Calculated properties

When potassium mercury tin fluoride (KHgSnF7) in P-31c is calculated with r2SCAN meta-GGA, the total magnetic moment per atom is 0.0 μB per atom. When CsRhGe in P4/nmm is calculated with DFT (PBE), the total magnetic moment per atom is 0.0 μB per atom. When strontium aluminum germanide (SrAlGe) in P-6m2 is calculated with DFT (PBE), the average volume per atom is 26 A^3/atom. We ran r2SCAN+rVV10 on a (111) slab of LiCe2Os intermetallic in Fm-3m and found that its surface energy per unit area is 1.1 J m⁻². We ran DFT (PBEsol) on LaNdPt2CdSnGe2 in Immm and found that its mass density is 10.03 g/cm^3 and its DOS at E_F is 0.45 per eV per atom. When a (110) slab of CaTmBC2 in I4mm is calculated with RPBE, the ΔE_H (RPBE) is -0.13 eV. We ran r2SCAN+rVV10 on a (010) slab of BiSb3O4F12 in P1 and found that its ionization energy (IE) calculated with a semilocal XC functional is 10.05 eV and its semilocal EA is 7.70 eV. When strontium aluminum phosphide (Sr3AlP3) in Cmce is calculated with HSE06 hybrid DFT, the calculated minimum direct band gap is 1.81 eV. When a (113) slab of La2Pt2InSnGe2 in Amm2 is calculated with RPBE, the ΔE_H (RPBE) is -0.04 eV, the RPBE adsorption energy of CH3 is 0.74 eV and the DFT-RPBE adsorption energy of atomic hydrogen minus that of CH3 is -0.77 eV. When lithium magnesium gallium oxide (Li7Mg2Ga7O16) in Pc is calculated with r2SCAN meta-GGA, the average volume per atom is 11 A^3/atom. When NpCu2Ge2 in I4/mmm is calculated with r2SCAN meta-GGA, the total magnetic moment per atom is 0.0 μB per atom. We ran r2SCAN on GaP on Si7Ge at +1% strain, cation first, with Ga–Si pairs (remark: positive if it keeps its carrier in the second material) and found that its valence-band lineup is 1.24 eV and its offset between the conduction band minima is -0.153 eV.